DFT results

[rVV10] S4 Se2 Sn2 Ti1 [C2/m, No. 12]: bulk modulus K = 37 GPa
[MEAM (force field)] Co3 Cu4 [I4mm, No. 107]: bulk modulus K = 164 GPa
[DFT-r2SCAN] Al1 As2 B6 P5 [Cm, No. 8], neutral V_As defect (next to 1 B), 42-atom cell, chemical potentials of the pure elements (remark: doubtful: a missing or small moment may come from starting with too little spin, or none): defect formation enthalpy ΔHf = -1.53 eV
[r2SCAN+D3(BJ)-ATM] high-temperature Ru2Ge3, Ti_Ru defect (site 1 of 3), 1 in every 16 substituted: total spin moment per cell = 2.014 μ_B, maximum atom-resolved spin moment = 0.719 μ_B
[r2SCAN+SOC] Al12 Ga3 Zn1 [P4/mmm, No. 123]: DOS near EF (about ±0.4 eV) = 0.338 states/eV per atom
[PET-OMat-S (machine-learned potential)] Cd1 O5 Si1 Sn1 [C2/c, No. 15], neutral V_Cd defect, 48-atom cell, chemical potentials of the pure elements: defect formation enthalpy ΔHf = 4.92 eV
[MS-B86bl] Cd1 Hg2 S3 [Imm2, No. 44] (remark: doubtful: the gap is so narrow that the bands may be inverted): harmonic mean of the directional hole effective masses = 0.093 m_0
[DFT (LDA)] Al4 As1 Ga4 N7 [Cm, No. 8], B_Al defect (site 1 of 4), 1 in every 8 substituted: DOS near EF (about ±0.4 eV) = 0.040 states/eV per atom
[DFT-r2SCAN] Au1 Co1 Na2 O4(010) [Amm2, No. 38], thickness t = 5.4 Å (remark: not the ground state): average nearest-neighbor distance ⟨dNN⟩ = 1.961 Å, separation of the film's two opposite outermost atomic planes = 3.578 Å, shortest interatomic distance = 1.822 Å
[r2SCAN+SOC] Co3 Cu1 S8 [R-3, No. 148], Se_S defect (next to 3 Co and 1 S), 1 in every 16 substituted (remark: doubtful: it includes the strain energy of another functional's geometry): substitution energy E_sub = 0.21 eV
[rVV10] Ga1 In5 S2 Se4 [P3m1, No. 156], neutral V_S defect (site 2 of 2), 36-atom cell, chemical potentials of the pure elements: defect formation enthalpy ΔHf = 2.50 eV
[DFT-PBEsol] H2 Np1(111) [Fm-3m, No. 225], thickness t = 8.9 Å (remark: not the ground state): separation of the film's two opposite outermost atomic planes = 7.673 Å, shortest interatomic distance = 2.181 Å
[DFT-r2SCAN] Fe2 La1 O12 Sr3 Ta2 [P1, No. 1] (remark: doubtful: two programs disagree under PBEsol): DOS near EF (about ±0.4 eV) = 0.159 states/eV per atom, degree of spin polarisation around EF = -100 %
[DFT-r2SCAN] alpha′-Ag3In(311) [Pm-3m, No. 221], thickness t = 3.7 Å (remark: doubtful): DOS near EF (about ±0.2 eV) = 0.468 states/eV per atom
[DFT-r2SCAN] ordered PbCdSn2Te3.5S0.5 [Cm, No. 8] (remark: doubtful: it includes the strain energy of another functional's geometry): formation energy = -0.35 eV atom⁻¹
[DFT-r2SCAN] Al2 Cu4 Ni1(010) [Cm, No. 8], thickness t = 7.1 Å: DOS near EF (about ±0.2 eV) = 0.363 states/eV per atom
[DFT-r2SCAN] Hf2CSn [R-3m], neutral C vacancy, 28-atom cell: mean outward NN displacement Δr around the defect = 0.025 Å, max. displacement of host atoms = 0.031 Å
[HSE12] Cd3ZnSTe3 [R3m], (11-20) surface, 11.0 Å film: calculated Eg^dir = 2.353 eV
[DFT-PBEsol] CsCl-type RuSi [Pm-3m, No. 221], Li_Ru defect, 1 in every 16 substituted: substitution energy E_sub = 1.76 eV
[SevenNet-0 (machine-learned potential)] Ge5 Hf10 Mo1 [Amm2, No. 38], dopants far apart: binding energy Eb of the defect pair (negative for attraction) = 0.207 eV
[DFT-r2SCAN] Cl6 Cs2 Ru1 [Fm-3m, No. 225], Sr_Cs defect, 1 in every 8 substituted (remark: doubtful: the cells may be in different spin or electronic states, so their differences needn't come from the stated change): maximum atom-resolved spin moment = 1.398 μ_B
[BEEF-vdW] Mg1 Ni8 Y3 [Cm, No. 8]: DOS near EF (about ±0.4 eV) = 0.789 states/eV per atom
[DFT-r2SCAN] Ba1 O4 Sc2 [I4_1/amd, No. 141], Pb_Sc defect, 1 in every 8 substituted: lattice parameter along the a axis = 6.735 Å, cell parameter along the c axis = 9.558 Å, avg. dopant–NN distance (6 neighbors) = 2.396 Å, atomic volume change ΔΩ/Ω0 = 2.917 %
[DFT-HSE06] N3 O2 Zr8(100) [C2/m, No. 12], thickness t = 15.6 Å: DOS near EF (about ±0.2 eV) = 0.468 states/eV per atom